First-principles data

When (Sc, F)-codoped Hf₀.₅Zr₀.₅O₂ in the antipolar Pbca structure (6.25% cation and 3.12% anion substitution, respectively) (stress-free, Hf₁₅Zr₁₅Sc₂O₆₂F₂ SQS supercell, one configuration) is calculated with r²SCAN+rVV10, the volume per cation is 33.26 Å^3. When rock salt AlN with Mg on 8.33% of the cation sites and Zr on 8.33% of the cation sites (stress-free, one quasi-random Al40Mg4Zr4N48 cell) is calculated with r²SCAN+rVV10, the volume per cation is 17.54 Å^3.